orthorhombic K2 Ni4 P3 [Amm2] by r2SCAN+rVV10 => atomic volume 19 Å^3/atom
orthorhombic Rh1 Te1 Y1 [Pnma] by hybrid DFT (HSE06) => calculated E_gap 0.0 eV
Mg2CoH7 [Fm-3m] by DFT (PBE) => atomic volume 7 Å^3/atom
orthorhombic Fe1 Li1 Ni2 O4 [Cmmm] by r2SCAN+U => total magnetic moment per atom 0.6 μB per atom
tetragonal Ca1 K1 O4 Os1 [P4/nmm] by DFT (r2SCAN) => calculated density 5.82 g/cm³, decomposition energy (negative if stable) 38 meV/atom, cohesive energy per atom 5.16 eV/atom
SbBr4Cl [P-1] by r2SCAN+D4 => calculated E_gap 1.1 eV
tetragonal Al1 K1 Se2 [I4/mcm] by DFT (PBE) => total magnetic moment per atom 0.0 μB per atom
half-Heusler HfIrSb [F-43m] by a fit to the RPA's screening (on r2SCAN's bands) => inverse screening radius 1.41 Å⁻¹